Simulation summary

Calculations on a sodium adatom on molybdenum (100) with PBEsol yield a distance to the nearest Mo atom (at its lowest site) of 3.31 Å, a height above the clean surface's outermost atom (at its lowest site) of 2.50 Å, a Bader charge (at its lowest site) of 0.71 e and a magnitude of its Hirshfeld spin moment (at its lowest site) of 0.00 μB.